Within r2SCAN+rVV10, rhombohedral scandium sulfide Sc₄S(011̄8) surface (space group No. 166) is found to have a surface energy of 1.20 J/m2. hexagonal lutetium gold germanide LuAuGe(101̄2) surface (space group No. 186) was studied in r2SCAN, where its surface energy equals 1.19 J/m2. Within r2SCAN+U+rVV10, hexagonal silver rhodium oxide AgRhO₂(101̄6) surface (space group No. 194) (remark: may be polar) is found to have a surface energy of 1.68 J/m2. cubic yttrium arsenide Y₄As₃(211) surface (space group No. 220) was studied in r2SCAN+D4, where its surface energy equals 1.17 J/m2. Within r2SCAN, the (011) surface of CaMg11Al (space group C2/m) is found to have a surface energy of 0.79 J/m2. The (150) surface of orthorhombic NaTlBi₄ intermetallic (space group No. 63) was studied in r2SCAN+rVV10, where its surface energy equals 0.40 J/m2. Within r2SCAN, hexagonal zirconium titanium aluminum antimonide Zr₆Ti₄Al₃Sb₃(101̄2) surface (space group No. 189) is found to have a surface energy of 1.73 J/m2. The (100) surface of Ru2IrB2 (space group P4/mbm) was studied in r2SCAN, where its surface energy equals 2.62 J/m2. Within r2SCAN, the (100) surface of Li3Pb (space group Fm-3m) is found to have a surface energy of 0.72 J/m2. Within r2SCAN, ZrAl3-type Pd₃Tl(112) surface is found to have a surface energy of 1.30 J/m2. The (001) surface of tetragonal Zr₂Al intermetallic (space group No. 140) was studied in r2SCAN, where its surface energy equals 1.88 J/m2. The (110) surface of cubic CaMgCu₄ intermetallic (space group No. 216) was studied in r2SCAN, where its surface energy equals 1.17 J/m2.